DFT results

rhombohedral Ge₂Hf₃C₃Sn₂ (space group R3m); LDA; average DOS within approximately ±0.2 eV of the Fermi level 0.300 states/eV per atom
hexagonal WTaSb₂ (space group P-6m2); MACE-MPA-0 (machine-learned potential); elastic tensor component C44 128.5 GPa; Poisson's ratio (Hill) 0.349; longitudinal sound speed in the polycrystalline material 4.331 km/s; v_t (polycrystal) 2.084 km/s; elastic-constant Debye temperature T_D 255.6 K
triclinic CdSc₂S₄ (space group P1); MACE-MPA-0 (machine-learned potential); average volume per atom 27.3 Å³/atom
monoclinic ordered PtS₀.₅Se₁.₅ (space group P2/m); rev-vdW-DF2; E_f -0.40 eV atom⁻¹
orthorhombic Fe₄Zr₂Ti₂Ge₇ (space group Fmm2); PBE; net magnetization 0.15 μB/atom
monoclinic BaPI (space group Cc), -1.2% (100) biaxial strain; HSE06@PBE; calculated band-gap energy 0.81 eV
CaCo10Ga3C (space group Fmm2); PBE; E_f -0.12 eV atom⁻¹
cubic KMnH₃ (space group Pm-3m), (001)-layered antiferromagnetic order; PBE; largest local magnetic moment (spin contribution) 4.042 μ_B
rhombohedral BaCdF₂Cl₂ (space group R-3m); PET-MAD-S 1.6+D3(BJ) (machine-learned potential) (remark: without LO-TO splitting); maximum zone-center phonon frequency (no LO-TO splitting) 330 cm⁻¹
Hf₂TiS₆, 2D sheet, biaxial strain ε_∥ = -0.75%; PBE; E_strained − E_unstrained 1.289 meV/atom; mean in-plane 2D stress (positive = tensile) -0.774 N/m
orthorhombic W₃VS₈ (space group Imm2); PBE+D3(BJ); E_f -0.95 eV atom⁻¹
Chevrel-phase NaMo₆Se₈, -2.4% (0001) biaxial strain; PET-MAD-S 1.6 (machine-learned potential); E_strained − E_unstrained 4.749 meV/atom; ⟨σ_∥⟩ (tension positive) -1.516 GPa